Calculated properties

With HSEsol, we obtain for LiCu<sub>7</sub>In<sub>8</sub>Te<sub>16</sub> (space group I-4) a formation energy of -0.44 eV/atom.
With DFT (r2SCAN), we obtain for Sr<sub>2</sub>BiSbO<sub>6</sub> (space group R-3) a magnetic moment of 0.00 μB/atom.